DFT results

pristine TiN(100), H2 adsorbed on a full inhibitor layer of bis(dimethylamino)dimethylsilane (bound by SiMe2(NMe2)2 → SiC4H12N* + C2H6N*; 1.1 per nm²), 1.78 nm² cell | r2SCAN+rVV10 | d(H_ads–Ti_surf), shortest 2.21 Å | maximum H–H bond extension Δr/r<sub>0</sub> in the molecule on adsorption 4 % | Q<sub>Bader</sub>(adsorbate) -0.04 e
amorphous TiO2 with 4.1 OH per nm², bis(ethylbenzene)molybdenum adsorbed, 1.46 nm² cell | r2SCAN+rVV10 (remark: an electron probably moves on adsorption; one patch of a glass that a learned potential made; the adsorbed molecule is an ion) | d(H_ads–Ti_surf), shortest 3.05 Å | Q<sub>Bader</sub>(adsorbate) 0.83 e